Computed values

| Formula | Symmetry | System | Theory | Remark | Density of states within about 0.4 eV of the Fermi level [states/eV per atom] |
|---|---|---|---|---|---|
| α-ThSi2-type LaSi2 | I41/amd | - | r²SCAN+SOC | - | 0.434 |
| ZrTi2N3 | No. 10 | neutral vacancy on the N sublattice (V_N) (site 1 of 4), periodic cell with 24 atoms | LDA | - | 0.411 |
| Ni3S4 (trinickel tetrasulfide) | No. 141 | neutral vacancy on the Ni sublattice (V_Ni) (4-fold site), periodic cell with 28 atoms | PBEsol | - | 0.564 |
| ZrNb2CN2 | No. 12 | - | PBEsol | - | 0.400 |
| Zr3C2 | No. 160 | Si incorporated on the C sublattice (Si_C) (site 1 of 2), 25% Si doping | LDA | doubtful: the average over energy may be far from the value at the Fermi level itself, and can even change the other way | 0.627 |
| NaCu4S2O2 | No. 156 | - | WC | - | 0.341 |
| Sr5Sb2PO12 | No. 2 | - | PBEsol | - | 0.094 |
| CdSnSeTe | No. 160 | neutral Sn-on-Se antisite defect (Sn_Se), periodic cell with 28 atoms | PBE | - | 0.238 |